At the transition-state theory on ωB97M-V//r²SCAN+rVV10 level, the reaction Si2H6(g) + H* → SiH3* + SiH4(g) (exchange with a surface group; the two bonds swap partners) at a surface Ge atom next to Ge on H-passivated Si(001)-(2×1) (2.36 nm² surface cell) (remark: not checked against measurements) shows a log10 of the rate constant of crossing the barrier in s⁻¹ (from the adsorbed state, 800 °C) of 1.3 and a log10 of the rate constant of crossing the barrier in s⁻¹ (from the adsorbed state, 1000 °C) of 3.2.
According to r²SCAN, polar orthorhombic (Pca21) Hf0.5Zr0.5O2 with Ba on 3.12% of the cation sites and compensating vacancies on 1.56% of the O sites (film orientation (111), biaxial strain +2%, alloy model: one Zr16Hf15BaO63 SQS, domain state: single, tensor axes: 1 = long axis, 3 = P direction from the fluorite reference) (remark: not checked against measurements) has a piezoelectric constant d33,f of a clamped film (along its normal) of -2.28 pm/V.
At the scalar-relativistic r²SCAN level, the titanium–tungsten neutral-atom pair in isolation (vs. Ecm, classical scattering on the repulsive part of V(r), lowest state found) (remark: not checked against measurements) shows a momentum-transfer cross section (at 100 eV) of 3.90 Å², a momentum-transfer cross section (at 300 eV) of 2.57 Å², a momentum-transfer cross section (at 1000 eV) of 1.48 Å² and a momentum-transfer cross section (at 3000 eV) of 0.795 Å².
According to HSE06 (relaxed in HSE06), one added water molecule (whole or as two hydroxyls) in amorphous In-Ga-Zn oxide (In:Ga:Zn = 1:3:2) (at a site beside a void where it rests at charge 0 as two hydroxyls, with O bonded to Zn at 2.03 Å, Zn at 2.07 Å, In at 2.17 Å, and O bonded to Zn at 1.98 Å, Ga at 2.03 Å) (remark: a learned potential made the glass; not checked against measurements, and a related check on crystals missed; one site in one model; includes a lasting rearrangement of the glass) has an energy as two hydroxyls less that as the whole molecule of -0.33 eV.
According to HSE06 on r²SCAN+rVV10 geometries, Y-doped polar orthorhombic (Pca2_1) Hf0.5Zr0.5O2 with Y on 6.25% of cation sites, compensating vacancies on 1.56% and uncompensated vacancies on 3.12% of the O sites (stress-free, single Hf15Zr15Y2O61 special quasirandom structure, lowest-barrier path found without constraints for polarization reversal in 32 formula units) (remark: not checked against measurements; the saddle is unconfirmed; its saddle is one of uniform reversal; a path that begins at a vacancy wasn't tried) has a switching barrier of 37.5 meV per formula unit.
At the HSE06 ΔSCF on r²SCAN geometries level, low-density a-InGaZnO4 (ρ = 5.24 g/cm³) (undefected host, quenched structure no. 4) (remark: such values missed their lab check; a learned potential made the glass) shows a change in the mean binding-energy difference O 1s less In 3d (relative to crystalline In2O3) of 0.13 eV, a change in the mean binding-energy difference O 1s less Ga 2p (relative to crystalline β-Ga2O3) of -0.21 eV and a change in the mean binding-energy difference O 1s less Zn 2p (relative to crystalline ZnO) of -0.26 eV.
At the PBEsol on rescaled r²SCAN geometries level, one nitrogen atom introduced into the amorphous W2N structure (without zero-point correction, top of the lowest-barrier long-range migration path in one cell, tungsten neighbors at 1.91, 1.92 and 2.00 Å) (remark: not checked against measurements; the glass itself settled at a site, which makes this unsure; the glass itself settled at a saddle, which makes this unsure; exchange with the host's own atoms wasn't searched, and may be easier; for H in metallic glasses such barriers are mostly above the measured ones; a learned potential made the glass) shows an activation energy of diffusion of 3.31 eV.
According to PBEsol, perovskite (SrTiO3)_4 containing 1 substitutional Hf at Ti positions (film orientation: (001), biaxial strain: +1%, space group: P1, axes: pseudocubic with a ≤ b, single domain, temperature: 0 K, fixed strain) (remark: the same calculation in r2SCAN+rVV10 missed its lab check; for one orientation of the dopants; seems to include a switch that may be irreversible; the cell is polar, so this may be a frozen ferroelectric's response; omits the quantum motion that keeps real SrTiO3 non-polar) has a permittivity between fields of ±1 MV/cm (normal to the film) of 180, a polarization induced by 1 MV/cm (normal to the film, in the stiffer sense) of 4.16 μC/cm² and an energy density stored at 1 MV/cm (normal to the film, in the stiffer sense) of 2.01 J/cm³.
At the RPBE//rev-vdW-DF2 level, the surface reaction CH2CHCH* + O* ⟶ CHCHCH* + OH* on the Mo(110) slab (remark: not checked against measurements) shows a reaction energy (each species adsorbed separately) of 0.75 eV.
At the BEEF-vdW on rev-vdW-DF2 geometries level, an ordered monolayer of the phosphonic acid C2H7O3P (R-PO(OH)2 → RPO3H* + ½ H2, R = ethyl) on pristine Cu(111) (molecular coverage 4.55 nm⁻², 1 per periodic cell) (remark: not checked against measurements) shows a reaction energy per molecule (from the uncoated surface and the gas, negative if favourable) of -1.00 eV and a work function of the uncoated surface of 4.98 eV.
According to ωB97M-V/SMD//B3LYP-D4, the aqueous oxidation of the Si-Si bond of SiH2(OH)-Si(GeH3)3 (a cluster model of SiGe) by HO2⁻ (3 additional explicit water molecules, 1 M etchant, stepwise oxidation) (remark: this method missed its lab check) has an electronic energy of the reactant complex relative to the separated reactants of -74.3 kJ/mol, an electronic energy of the first transition state relative to the separated reactants (Si-O forms) of -50.3 kJ/mol, an electronic energy of the intermediate relative to the separated reactants (adduct) of -79.1 kJ/mol, an electronic energy of the second transition state relative to the separated reactants (Si-O forms, Si-Si breaks, O-O breaks and H transfer) of -53.0 kJ/mol and an electronic energy of the product complex relative to the separated reactants of -581.0 kJ/mol.
According to r²SCAN+rVV10//rev-vdW-DF2, an adlayer of SiH on Ir(211) (1.09 nm² cell) (remark: at best metastable in rev-vdW-DF2; a forced packing, past saturation) has a mean formation energy per adsorbate (16.4 per nm², against SiH4(g) and H2(g)) of -1.27 eV.
According to HSE06 on r²SCAN+rVV10 geometries, polar orthorhombic (Pca21) ZrO2 with La on 6.25% of the cation sites and compensating vacancies on 1.56% of the O sites (stress-free boundary conditions, one quasirandom Zr30La2O63 simulation cell, whole-cell polarization switching that swaps polar and spacer layers) (remark: not checked against measurements) has a switching barrier of 34.6 meV per formula unit.
At the r²SCAN+rVV10 with HSE06 band edges level, interstitial Mg in alpha-GeTe (R3m) (remark: a lower state may be missing; spin-orbit coupling matters here, and is left out; this method missed its lab check) shows a transition level above valence band (+2/0) of 0.66 eV and a transition level below conduction band (+2/0) of 0.06 eV.
At the ωB97M-V//ωB97X-D3(BJ) level, the gas-phase dissociative electron attachment e⁻ + SiH3(NMe2) → SiH3⁻ + NMe2 (remark: not checked against measurements) shows a thermochemical threshold energy at 0 K of 2.39 eV.
According to ωB97M-V/SMD//B3LYP-D4 with no outer waters, the aqueous [Ce(C3H2O4)(H2O)8]⁺ ion (tricapped trigonal prismatic, doublet, ligand bound by 1 carboxyl O; ligand, in any protonation state: malonate) has a HOMO energy of -8.966 eV, a LUMO energy (may be a diffuse state) of 0.309 eV, a continuum solvation energy of -587.3 kJ/mol and a dipole moment (about the center of mass) of 32.81 D.
At the PBEsol ΔSCF on r²SCAN+rVV10 geometries level, a surface Al atom (bonded to 3 N, and to O of the adsorbate; 0.1 Å above the adsorbate-free surface's top heavy atom) beside reacted MoO2Cl2 (split into ClMoO2 (on Al and N) and Cl (on Al)) on bare AlN(10-10) (coverage 1.08 per nm²) (remark: its lab check passed, but had no case like this; other products may be lower) shows a core-level Al 2p3/2 binding-energy shift (relative to the substrate's own line) of 0.77 eV.
According to rev-vdW-DF2, the band of the symmetric C-H stretch of CH3 bonded to Si (3 modes per cell) at the reacting site after the step Si-H* + SiMe3(NMe2) → Si-SiMe3* + HNMe2 on Si(111), with one H on each top Si atom (1.2 nm² cell) (remark: not checked against measurements; the product may have lower forms) has an infrared intensity (per cell, field normal to the surface) of 13 km/mol.
At the scalar-relativistic r²SCAN level, the iron–nickel neutral-atom pair in isolation (lowest electronic state found, positive when Ni carries the partial positive charge) shows a dipole moment (1.2 Å apart) of -1.78 D, a dipole moment (1.3 Å apart) of -0.43 D, a dipole moment (1.4 Å apart) of -0.56 D, a dipole moment (1.5 Å apart) of -0.58 D, a dipole moment (1.6 Å apart) of -0.55 D and a dipole moment (1.8 Å apart) of -0.53 D.
At the r²SCAN-D4//ωB97X-D3(BJ) level, the reaction Ru(C4H6)(CO)3(g) → Ru(C4H6)(CO)2(g) + CO(g) (ligand: butadiene) (remark: not checked against measurements) shows a bond dissociation energy at 0 K of 1.87 eV.
At the r²SCAN level, interstitial H near the interface of Si4O5N2 on Si(001) (0.5 Å into the amorphous Si4O5N2 from interface 1, bonded to 1 Si at charge +1, bonded to 1 Si at charge -1, Fermi level at the VBM of Si, against H2 molecules) (remark: one site in one model; a lower state of another sort isn't counted; the H stays a proton, with its electrons on the stack's own atoms; not converged with the cell's size; not checked against measurements) shows a formation energy (charge 0) of 1.04 eV.
At the transition-state theory on rev-vdW-DF2//r²SCAN+rVV10 level, the reaction C2H3O2* → CH3* + CO2 at a full inhibitor layer of acetic acid (bound by AcOH → C2H3O2* + ½ H2; 5.6 per nm²) on clean TiN(100) surface (1.78 nm² supercell) (remark: r2SCAN+rVV10 missed its lab check on layers' densities and losses; a higher saddle may lie on the way; faster ways of decomposing weren't searched; with estimated vibrations) shows a log10 of the net rate per site in s⁻¹, ignoring competing reactions (150 °C) of -16.2, a log10 of the net rate per site in s⁻¹, ignoring competing reactions (250 °C) of -10.6, a log10 of the net rate per site in s⁻¹, ignoring competing reactions (350 °C) of -6.7 and a log10 of the net rate per site in s⁻¹, ignoring competing reactions (450 °C) of -4.0.
At the HISS level, an intact N2 molecule in the interstitial space of amorphous In–Ga–Zn oxide (In/Ga/Zn = 5/1/6) (EF = EC, N2 gas reference, site bordering a void, molecular N2 for q = 0, one N without metal bonds, the other with N–Zn bond length 2.46 Å) (remark: a learned potential made the glass; not checked against measurements; without dispersion; one site in one model; includes a lasting rearrangement of the glass) shows a formation energy (charge 0) of 1.28 eV.
According to harmonic transition-state theory on RPBE//rev-vdW-DF2, the dissociation step *CH3CCH → *CH3C + *CH on the (110) facet of NiAl terminated by both Al and Ni has a log10 of the forward rate constant in s⁻¹ (200 °C) of -3.5, a log10 of the forward rate constant in s⁻¹ (300 °C) of -0.6, a log10 of the forward rate constant in s⁻¹ (400 °C) of 1.4, a log10 of the backward rate constant in s⁻¹ (300 °C, per site at unit coverages) of 4.8 and a log10 of the reaction probability per collision from the gas (300 °C) of -8.5.